DFT-LDA run on MgScCu4 in F-43m, no. 216 finished: DOS within ~0.4 eV of EF = 0.513 states/eV per atom
HSE03 run on ZrGe in Pnma finished: DOS within ~0.4 eV of EF = 0.257 states/eV per atom
DFT-LDA run on SrY2Al9 in R-3m, no. 166, lattice parameters set to LaY2Al9 values finished: DOS within ~0.4 eV of EF = 0.460 states/eV per atom
GGA-PBEsol run on pyrite-type ruthenium ditelluride, under 2 GPa (remark: doubtful: two programs disagree under PBEsol) finished: DOS within ~0.4 eV of EF = 0.639 states/eV per atom
BEEF-vdW run on ScTiZr6Cu4 in I4mm, +2.4% biaxial strain in the (001) plane finished: DOS within ~0.4 eV of EF = 0.810 states/eV per atom
GGA-PBEsol run on Y2FeZnC in P4/mmm finished: DOS within ~0.4 eV of EF = 0.483 states/eV per atom
HSE run on Sc4HfTiIn6 in I4/mmm, no. 139, under biaxial strain of +0.75% in the (001) plane finished: DOS within ~0.4 eV of EF = 0.411 states/eV per atom, degree of spin polarisation around EF = 42.21 %, maximum local spin moment = 1.317 Bohr magnetons
r²SCAN run on Y6SbAs3Se2 in C2, no. 5 finished: DOS within ~0.4 eV of EF = 0.286 states/eV per atom
HSE run on CrRu2In in R-3m, no. 166 (remark: not the ground state) finished: DOS within ~0.4 eV of EF = 0.484 states/eV per atom, degree of spin polarisation around EF = -14.27 %, maximum local spin moment = 3.260 Bohr magnetons
HSE run on MgCdPd3Si in R3m, no. 160 finished: DOS within ~0.4 eV of EF = 0.213 states/eV per atom
AM05 run on CuAu-I-type MnNi finished: DOS within ~0.4 eV of EF = 1.041 states/eV per atom, maximum local spin moment = 3.170 Bohr magnetons
HISS run on Nb3WS8 in C2/m finished: DOS within ~0.4 eV of EF = 0.427 states/eV per atom
r²SCAN+SOC run on In3AlPNSb2 in Pm, no. 6 finished: DOS within ~0.4 eV of EF = 0.108 states/eV per atom
GGA-PBEsol run on Ta4Nb4NiPd3 in I4mm, at 1.5 GPa finished: DOS within ~0.4 eV of EF = 0.772 states/eV per atom
vdW-DF-cx run on SnW4S3Se7 in P3m1, no. 156 finished: DOS within ~0.4 eV of EF = 0.465 states/eV per atom
rVV10 run on TiSn3S6Te2 in P3m1, -3% uniaxial strain along [11-20] finished: DOS within ~0.4 eV of EF = 0.346 states/eV per atom, strain energy per atom = 5.924 meV atom⁻¹, uniaxial stress σ (positive in tension) = -2.393 GPa
MS-B86bl run on HfV2C2 in Immm, no. 71 finished: DOS within ~0.4 eV of EF = 0.370 states/eV per atom
SOGGA11 run on FePb in Cmmm, no. 65 finished: DOS within ~0.4 eV of EF = 0.914 states/eV per atom, degree of spin polarisation around EF = -32.99 %, maximum local spin moment = 2.308 Bohr magnetons
GGA-PBEsol run on Pd2CuSn2 in C2/m, no. 12 finished: DOS within ~0.4 eV of EF = 0.289 states/eV per atom, highest zone-center phonon frequency of the computed cell = 189.2 cm⁻¹
rev-vdW-DF2 run on Cu3Au-type VPt3 finished: DOS within ~0.4 eV of EF = 1.064 states/eV per atom, degree of spin polarisation around EF = 65.07 %, maximum local spin moment = 1.400 Bohr magnetons; vs experimental value: VPt3 (phase not stated): ordered moment = 1 μB (for V, 1.7 K, atomically ordered)
revTPSS run on CrB4 in Pnnm finished: DOS within ~0.4 eV of EF = 0.117 states/eV per atom
vdW-DF3-opt2 run on ordered Mo0.75W0.25 in Pm-3n, no. 223 finished: DOS within ~0.4 eV of EF = 0.642 states/eV per atom
optB88-vdW run on Ti8Fe2ZnCd in I4/mmm, no. 139, -0.75% [001] uniaxial strain finished: DOS within ~0.4 eV of EF = 0.812 states/eV per atom
r²SCAN run on TaGaCo2 in I4/mmm, no. 139 finished: DOS within ~0.4 eV of EF = 0.218 states/eV per atom, degree of spin polarisation around EF = 87.33 %, highest zone-center phonon frequency of the computed cell = 250.5 cm⁻¹, maximum local spin moment = 1.153 Bohr magnetons